Simulation summary

Calculations on Pd_Hf in a-Hf41Si11N48 (mean across local environments, one per site) with r2SCAN (remark: not checked against measurements; a learned potential made the glass; some hops don't start from their lowest state; only 1 site gave a value; sites were chosen for an easy hop of the host's atom) yield an E_bind to an adjacent Hf vacancy (> 0 for attraction) of -1.24 eV.